compound  symmetry  functional  bulk modulus B<sub>0</sub> [GPa]
SrCuSb  F-43m  PET-OMat-S (machine-learned potential)  46